First-principles data

At the Boltzmann equation in PET-MAD, on a structure that the potential relaxed and DFT didn't level, Co3O8TeTl (R-3m) (temperature: 300) shows a share of the lattice thermal conductivity that is tunnelling between modes at 300 K by the Boltzmann equation in a learned potential of 1 %, a share of the heat-carrying phonons' scattering that is by four-phonon collisions at 300 K by the Boltzmann equation in a learned potential of 3 % and a free path beyond which half of the heat is carried at 300 K by the Boltzmann equation in a learned potential of 46.5 nm. At the r2SCAN level, K2MgPuO6 (potassium magnesium plutonium oxide) (Fm-3m) shows a net magnetic moment of 0.00 μB/atom. At the HSE06 level, FeSbS (P21/c) shows a calculated least direct gap of 1.67 eV. At the r2SCAN+D4 level, Cl5OPS (P21/m) shows a density of 2.01 g/cm³. At the r2SCAN level, NaTe (sodium telluride) (I4/mcm) shows a volume of 29.3 Å³/atom. According to r2SCAN, ThNi2H6 (P6/mmm) has a volume of 8.0 Å³/atom. At the r2SCAN level, K2CuP (potassium copper phosphide) (Cmcm) shows a calculated least direct gap of 1.39 eV. At the r2SCAN+U level, ZrSnF6 (zirconium tin fluoride) (R-3) shows a net magnetic moment of 0.00 μB/atom. According to r2SCAN+U, MnMo2O4 (R-3m) has a volume of 12.5 Å³/atom. At the r2SCAN level, Ca2LuF7 (calcium lutetium fluoride) (Aem2) shows a volume of 12.6 Å³/atom. At the r2SCAN level, RhIn4 (Amm2) shows a density of 8.09 g/cm³, an energy above competing phases of 7 meV/atom, a cohesive energy of 3.31 eV/atom and a states at Fermi level of 0.28 per eV per atom. At the r2SCAN+rVV10 level, Cd3Sb2 (cadmium antimonide) (P21/m) shows a net magnetic moment of 0.00 μB/atom. At the r2SCAN level, GeH3AsO6 (P63) shows a formation energy of -1.28 eV/atom. According to r2SCAN, V2Sb (Pmmn) has a net magnetic moment of 0.00 μB/atom. At the HSE06 level, Ag2AsAuS4 (Pmn21) shows a calculated band gap of 1.61 eV. At the r2SCAN level, MnCuGe (P3m1) shows a density of 6.55 g/cm³, a cohesive energy of 3.64 eV/atom and a states at Fermi level of 0.195 per eV per atom.